Simulation summary

formula & space group & functional & result \\
\hline
ScIr2Ga7 & I4/mmm & DFT (r2SCAN) & unscreened free-carrier plasma energy ħω_p 5.33 eV; smallest eigenvalue of the unscreened plasma frequency tensor 4.78 eV; ħω of the lowest plasmon 15.07 eV; Q_LSP (−ε′/ε″) at 633 nm 0.11; solar-weighted absorptance of an optically thick sample 37 %; T_vis of a 10 nm film 27 % \\
MgGeSb2 & I-42d, no. 122 & r²SCAN+rVV10 shifted to the HSE06 gap & refractive index extrapolated to infinite wavelength 3.55; ε_∞ 12.6; refractive index at a wavelength of 589 nm 3.53; static electronic birefringence 0.093; birefringence Δn at 589 nm 0.537; direct-transition absorption onset at α = 1 × 10⁴ cm⁻¹ 1.20 eV \\